Simulation summary

r2SCAN run on TiFeZn4 [F-43m] finished: ε2 at 0.5 eV excluding the intraband (Drude) term = 33, ε2 at 0.75 eV excluding the intraband (Drude) term = 29, ε2 at 1 eV excluding the intraband (Drude) term = 43, ε2 at 1.25 eV excluding the intraband (Drude) term = 45, ε2 at 1.5 eV excluding the intraband (Drude) term = 40, ε2 at 2 eV excluding the intraband (Drude) term = 21
r2SCAN run on KBeAs [Pnma] finished: enthalpy of formation = -0.56 eV per atom
r2SCAN+rVV10 run on K2AcUS4 [P2/m] finished: energy above hull (E_hull) = 16 meV atom⁻¹, cohesive energy = 4.97 eV per atom, mass per unit volume = 4.82 g/cm³, DFT+SOC formation energy = -1.952 eV per atom
r2SCAN run on YPdCu [C2/m] finished: enthalpy of formation = -0.59 eV per atom